Calculated properties

Q: What does r2SCAN+rVV10 on r2SCAN geometries give for the recoil ejection of HCl from the surface of rearranged form of amorphous SiO2 with free OH, then modified (added HCl: 2.8 per nm²) (kick along the outward normal to the group HCl as a whole, which has no covalent bonds to the surface and whose Cl lies 1.35 Å below the highest atom, 1.45 nm² cell at 0 K) (remark: not checked against measurements; a learned potential made the glass)?
A: The unrelaxed removal energy of neutral HCl (all atoms fixed) is 0.85 eV.

Task: estimate the RPBE on r2SCAN geometries result for the recoil ejection of GeF3 from the surface of initially bare Ge(100), with buckled dimers (p(2×2)), then modified (added F: 15.6 per nm²) (kick along the outward normal to the group GeF3 as a whole, which has 1 Ge-Ge bond to the surface and whose Ge lies 1.12 Å below the highest atom, 1.28 nm² cell at 0 K) (remark: the same calculation in r2SCAN missed its lab check on differences between elements' cohesive energies).
Answer: unrelaxed removal energy of neutral GeF3 (all atoms fixed) 1.73 eV